Computed values

Q: What does GGA-PBEsol give for InScO3 (P3m1) (+2.4% biaxial strain in the (11-20) plane, other dimensions held)?
A: The strain energy per atom is 12.14 meV/atom and the ⟨σ∥⟩ (tension positive) is 6.813 GPa.

Task: estimate the MACE-MPA-0 (machine-learned potential) result for orthorhombic ordered Mg₀.₂₅Cd₀.₅Hg₀.₂₅Se (Pmm2) (uniaxial [010] strain of -3%).
Answer: strain energy per atom 3.465 meV/atom and axial stress under uniaxial loading (tensile positive) -1.256 GPa

Task: estimate the GFN1-xTB (tight binding) result for Co3ZnSi5 (P3m1) (+2.4% biaxial strain in the (0001) plane).
Answer: strain energy per atom 11.07 meV/atom and ⟨σ∥⟩ (tension positive) 4.783 GPa

Q: What does MACE-MPA-0 (machine-learned potential) give for SrTiO3 (Amm2) (+2% biaxial strain in the (010) plane, other dimensions held)?
A: The strain energy per atom is 9.905 meV/atom and the ⟨σ∥⟩ (tension positive) is 6.001 GPa.

Q: What does MEAM (force field) give for AlN (shear strain of +3.6% between the [0001] and [112̄0] directions)?
A: The strain energy per atom is 2.881 meV/atom and the shear stress τ is 2.431 GPa.

Q: What does PET-OMat-S (machine-learned potential) give for InP (uniaxial [110] strain of -1.5%)?
A: The strain energy per atom is 1.574 meV/atom and the axial stress under uniaxial loading (tensile positive) is -1.273 GPa.

Q: What does PBE+D3(BJ) give for trigonal Hf₂TiSe₄Te₂ (P3m1) (biaxial ε∥ = +2.4%, (0001) plane)?
A: The strain energy per atom is 8.473 meV/atom and the ⟨σ∥⟩ (tension positive) is 2.365 GPa.

Task: estimate the GFN1-xTB (tight binding) result for Ga2AlBAs4 (Pm) (-1.5% uniaxial strain along [100]).
Answer: strain energy per atom 1.108 meV/atom and axial stress under uniaxial loading (tensile positive) -1.149 GPa

Q: What does GGA-PBEsol give for h-MgO (biaxial ε∥ = -2.4%, (112̄0) plane)?
A: The strain energy per atom is 7.407 meV/atom and the ⟨σ∥⟩ (tension positive) is -4.478 GPa.

Q: What does LDA give for CaCu5-type YCu₅ (biaxial ε∥ = -0.5%, (0001) plane)?
A: The strain energy per atom is 0.493 meV/atom and the ⟨σ∥⟩ (tension positive) is -0.993 GPa.

Task: estimate the optB88-vdW result for cubic Ba₂TiPbO₆ (Fm3̄m) (biaxial ε∥ = -3.6%, (001) plane).
Answer: strain energy per atom 36.44 meV/atom and ⟨σ∥⟩ (tension positive) -11.86 GPa

Q: What does SevenNet-l3i5 (machine-learned potential) give for triclinic Li₂BiAsF₁₂ (P1̄) (under uniaxial strain of +1% in the [001] direction, other dimensions fixed)?
A: The strain energy per atom is 0.120 meV/atom and the axial stress under uniaxial loading (tensile positive) is 0.274 GPa.

Q: What does GGA-PBEsol give for rhombohedral ordered Ga₀.₈In₀.₂N (R3̄m) (biaxial ε∥ = -0.5%, (0001) plane)?
A: The strain energy per atom is 0.821 meV/atom and the ⟨σ∥⟩ (tension positive) is -2.662 GPa.

Q: What does GFN1-xTB (tight binding) give for BiTe (Fm-3m) (+0.5% biaxial strain in the (110) plane)?
A: The strain energy per atom is 0.297 meV/atom and the ⟨σ∥⟩ (tension positive) is 0.320 GPa.

Task: estimate the GGA-PBEsol result for famatinite Cu3SbS4 (I-42m) (+1.5% biaxial strain in the (001) plane, other dimensions held).
Answer: strain energy per atom 4.147 meV/atom and ⟨σ∥⟩ (tension positive) 2.430 GPa

Q: What does PET-MAD-S 1.6 (machine-learned potential) give for a sheet of BN (uniaxially strained by -2.4% along a shortest lattice vector)?
A: The strain energy per atom is 12.49 meV/atom and the in-plane uniaxial stress (+ tensile, − compressive) is -6.372 N/m.

Task: estimate the PET-MAD-S 1.6 (machine-learned potential) result for ZrTi3O8 (C2/m) (-2% biaxial strain in the (001) plane).
Answer: strain energy per atom 8.664 meV/atom and ⟨σ∥⟩ (tension positive) -6.298 GPa

Task: estimate the MACE-MPA-0 (machine-learned potential) result for tetragonal CoRuAl₂ (P4/mmm) (under uniaxial strain of +3% in the [001] direction, other dimensions fixed).
Answer: strain energy per atom 10.75 meV/atom and axial stress under uniaxial loading (tensile positive) 8.596 GPa

Task: estimate the PET-OMat-S+D3(BJ) (machine-learned potential) result for a sheet of Hf2S3Se (+3% uniaxial strain in its plane, at right angles to a shortest lattice vector).
Answer: strain energy per atom 7.625 meV/atom and in-plane uniaxial stress (+ tensile, − compressive) 2.107 N/m

Task: estimate the GGA-PBEsol result for ThCN (C2/m) (+2% biaxial strain in the (100) plane).
Answer: strain energy per atom 4.140 meV/atom and ⟨σ∥⟩ (tension positive) 2.514 GPa

Task: estimate the EAM (force field) result for rhombohedral PdAu (R3̄m) (biaxial ε∥ = +1%, (0001) plane).
Answer: strain energy per atom 2.069 meV/atom and ⟨σ∥⟩ (tension positive) 2.038 GPa

Task: estimate the PET-MAD-S 1.6 (machine-learned potential) result for orthorhombic ordered PbS₀.₂₅Se₀.₂₅Te₀.₅ (Pmm2) (biaxial ε∥ = -1.6%, (001) plane).
Answer: strain energy per atom 3.986 meV/atom and ⟨σ∥⟩ (tension positive) -1.272 GPa

Task: estimate the EAM (force field) result for monoclinic ordered W₀.₃₇₅Mo₀.₆₂₅ (C2) (biaxial ε∥ = +1.2%, (001) plane).
Answer: strain energy per atom 6.897 meV/atom and ⟨σ∥⟩ (tension positive) 5.762 GPa

Task: estimate the PET-OMat-S (machine-learned potential) result for tetragonal ordered Cd₀.₂Zn₀.₈Se (I4̄m2) (uniaxial [110] strain of +0.8%).
Answer: strain energy per atom 0.234 meV/atom and axial stress under uniaxial loading (tensile positive) 0.363 GPa

Task: estimate the SevenNet-l3i5 (machine-learned potential) result for ε-FeSi (biaxially strained by +2% in the (111) plane, cell otherwise fixed).
Answer: strain energy per atom 11.27 meV/atom and ⟨σ∥⟩ (tension positive) 7.824 GPa

Q: What does SevenNet-l3i5 (machine-learned potential) give for monoclinic In₂Ga₃AlN₆ (Cm) (biaxial ε∥ = -1.5%, (001) plane)?
A: The strain energy per atom is 4.930 meV/atom and the ⟨σ∥⟩ (tension positive) is -4.142 GPa.

Q: What does MACE-MPA-0+D3(BJ) (machine-learned potential) give for rhombohedral InScZnO₄ (R3m) (under uniaxial strain of +3% in the [11̄00] direction, other dimensions fixed)?
A: The strain energy per atom is 7.827 meV/atom and the axial stress under uniaxial loading (tensile positive) is 6.357 GPa.

Task: estimate the rev-vdW-DF2 result for trigonal ordered W₀.₇₅Mo₀.₂₅Se₁.₇₅Te₀.₂₅ (P3m1) (uniaxial [11̄00] strain of +1%).
Answer: strain energy per atom 0.968 meV/atom and axial stress under uniaxial loading (tensile positive) 1.639 GPa

Task: estimate the r²SCAN result for a sheet of MoSTe (in-plane εxx = εyy = -2%).
Answer: strain energy per atom 12.05 meV/atom and average in-plane stress σ2D (+ tensile, − compressive) -2.954 N/m

Task: estimate the CHGNet 0.3.0 (machine-learned potential) result for orthorhombic SnPb₃Se₄ (Cmmm) (biaxial ε∥ = -1.5%, (001) plane).
Answer: strain energy per atom 0.935 meV/atom and ⟨σ∥⟩ (tension positive) -0.323 GPa

Q: What does CHGNet 0.3.0 (machine-learned potential) give for PtNiGeSi (Pmn21) (+0.8% uniaxial strain along [001])?
A: The strain energy per atom is 0.174 meV/atom and the axial stress under uniaxial loading (tensile positive) is 0.412 GPa.

Q: What does GFN1-xTB (tight binding) give for monoclinic ordered In₀.₇₅Ga₀.₂₅N (Cm) (biaxial ε∥ = -2.4%, (100) plane)?
A: The strain energy per atom is 8.981 meV/atom and the ⟨σ∥⟩ (tension positive) is -3.824 GPa.